DFT results

Mn₃CoF₈ (space group P4̄, no. 81) by PBE+U => energy of formation -2.78 eV per atom
ordered AlP₀.₅As₀.₅ (space group P3m1, no. 156) by PBE+D3(BJ) (remark: doubtful: it includes the strain energy of another functional's geometry) => energy of formation -0.49 eV per atom
MoW₂Se₉ (space group Cmmm, no. 65) by PBE => energy of formation 0.13 eV per atom
Nb2CN (space group P3m1) by WC (remark: doubtful: it includes the strain energy of another functional's geometry) => energy of formation -0.41 eV per atom
Ge₇C (space group Amm2, no. 38) by r2SCAN => energy of formation 0.40 eV per atom
ordered Sn₀.₅Ge₀.₅S₀.₂₅Se₀.₇₅ (space group Pm, no. 6) by rVV10 => energy of formation -0.40 eV per atom
HfTaSi₂ (space group Cmmm, no. 65) by PBE => energy of formation -0.33 eV per atom
Ge₂BiSc₃Te₈ (space group Pm, no. 6) by revTPSS (remark: doubtful: it includes the strain energy of another functional's geometry) => energy of formation -0.49 eV per atom